Crystal & Space group & Case & Method & Remark & Result \\
\hline
La$_{6}$IrRhO$_{14}$ & C2/m & - & LDA & doubtful: it includes the strain energy of another functional's geometry & formation energy from the elements -3.0 eV/atom \\
LaInPo2 & Amm2 & Pb substituting for In, 1 in 6 & HSE06 & - & theoretical largest spacing between adjacent energy levels near the Fermi level 0.293 eV; theoretical HOMO-LUMO energy gap ΔE$_{HL}$ 0.000 eV \\